LDA predicts that orthorhombic perovskite PbBaO$_3$ (uniaxial strain ε = -1.5% along [100]) has an electron effective mass m* of 0.49 m₀.
GGA-PBE predicts that orthorhombic Zr$_2$SrBaO$_6$ in Pmm2 (+1.5% equibiaxial strain in (001)) has an electron effective mass m* of 0.57 m₀.
r²SCAN predicts that rhombohedral BiLiO$_3$ in R$\bar{3}$c (constrained to the LiNbO$_3$ lattice) has an electron effective mass m* of 0.59 m₀.
GGA-PBEsol gives Ga4InP4As in R3m an electron effective mass m* of 0.10 m₀.
GGA-PBEsol gives trigonal SnGeO$_4$ in P321 an electron effective mass m* of 0.42 m₀.
r²SCAN gives rhombohedral Zn$_2$Cd$_3$Se$_5$ in R3m (+1.5% equibiaxial strain in (11$\bar{2}$0)) an electron effective mass m* of 0.10 m₀.
GLLB-SC gives HfZrO4 in Pc (-0.5% biaxial strain in the (001) plane) an electron effective mass m* of 2.35 m₀.
GGA-PBEsol gives monoclinic BaO$_6$BrCl in Cc (+0.8% equibiaxial strain in (010)) (remark: doubtful) an electron effective mass m* of 1.76 m₀.
GGA-PBEsol gives rhombohedral Cd$_5$LiO$_3$F$_5$ in R3m (-0.5% equibiaxial strain in (0001)) an electron effective mass m* of 0.25 m₀.
PBE+U predicts that NaBaTiBiO6 in F-43m has an electron effective mass m* of 0.35 m₀.
PBE+D3(BJ) predicts that Mg5S4Te in R3m has an electron effective mass m* of 0.25 m₀.
r²SCAN predicts that cubic Hf$_2$CaSrO$_6$ in Fm$\bar{3}$m has an electron effective mass m* of 0.50 m₀.